GGA-PBEsol gives interstitial O at the asymmetric 86° grain boundary (8 -9 1 5)/(4 -3 -1 -15) in hcp Ru (site ranked 120 of 143 from the most stable by a learned potential, 0.97 solute atoms per nm²) (remark: not checked against measurements; the solute changed the boundary's structure) an impurity segregation energy from the most stable site in the ruthenium bulk (negative if the impurity is bound) of -0.55 eV.